Simulation summary

Crystal  Case  Theory  Remark  Result
(111)-cut slab of r-phase (R3) HfO₂ with 5 cationic layers and vacuum on both sides  indexed on a 5.1 × 5.1 × 5.1 Å cell, with 2 × (O replaced by NH) on each face per 44 Å² cell, faces named by its polarization as cut  PBEsol on r2SCAN+rVV10 geometries  not checked against measurements; the film left that phase as it relaxed, and what it became depends on the search; sensitive to the arrangement of H  vacuum level on the side the polarization points toward minus that on the opposite side 0.00 eV
slab model of the orthorhombic Pca21 Hf₀.₅Zr₀.₅O₂ (111) surface (free-standing, 5 cation layers)  polarization along the c axis, alternating Hf/Zr layers, per 45 Å² surface cell: 4 adsorbed H₂O per side, 1 H⁺ moved from the positive to the negative side  r2SCAN+rVV10  not checked against measurements; some molecules are loosely bound and turn easily; sensitive to the arrangement of H  vacuum level on the side the polarization points toward minus that on the opposite side 1.00 eV; ionization potential change ΔI compared with the bare slab (bulk valence band top to vacuum level, both faces averaged) -1.56 eV
a free-standing (111) film of 6 cation layers cut from polar orthorhombic (Pca21) ZrO2  polar axis c, with 1 × (OH⁻ added on the positive face and H⁺ added on the negative face) per 46 Å² cell  r2SCAN+rVV10  not checked against measurements; sensitive to the arrangement of H  vacuum level on the side the polarization points toward minus that on the opposite side 0.44 eV; ionization potential change ΔI compared with the bare slab (bulk valence band top to vacuum level, both faces averaged) -0.78 eV